DFT results

| compound | case | method | remark | distance from Zr to its nearest bonded N neighbour [Å] | longest Zr–N bond length [Å] | distance from Zr to its nearest bonded C neighbour [Å] | longest Zr–C bond length [Å] | length of the Zr-O bond to the substrate [Å] | height above the topmost non-hydrogen atom of the adsorbate-free surface [Å] |
|---|---|---|---|---|---|---|---|---|---|
| α-cristobalite SiO2(101) with 4.9 single silanols per nm² | Zr atom (in C9H17N2O3Zr; bonded to 2 N and 5 C, and to O of the surface) of the adsorbed product of the step O-Zr(C5H5)(NMe2)2* + O3 → O-Zr(C5H5)(NMe2)(NMeCH2-OOOH)* (earlier: ZrCp(NMe2)3 binds at O-H and loses NMe2 as HNMe2), coverage 0.61 per nm² | r²SCAN+rVV10 | the product may have lower forms | 2.07 | 2.13 | 2.50 | 2.54 | 1.99 | 1.7 |